- (101)-oriented alpha-cristobalite SiO2 with 4.9 Q3 Si-OH surface sites per nm², gain peak (mostly the O-H stretch of hydrogen-bonded OH bonded to Si; the higher in wavenumber of 2 such) in the infrared difference spectrum (after less before, reacting groups only, field normal to the surface, 20 cm-1 line width) of the step Ge-O-H* + Hf(NMe2)4 → Ge-O-Hf(NMe2)3* + HNMe2 (earlier: GeCl4 binds at O-H and loses Cl as HCl, then H2O replaces the grafted group's Cl with OH, releasing HCl (three times)), in-plane cell area of 1.6 nm²: r2SCAN+rVV10 (remark: such values missed their lab check in r2SCAN+rVV10; the product may have lower forms) harmonic wavenumber 3496 cm^-1